CaRh2GeP in I4mm, on the lattice of BaRh2GeP by HSE → computed energy gap 0.00 eV
BTe in #164 by SOGGA → computed smallest direct gap 2.527 eV
Ta3W5 in Im-3m by GGA-PBEsol → bulk modulus B_0 281 GPa
MgCd3Zn3Te7 in #160 by HSE → computed smallest direct gap 1.760 eV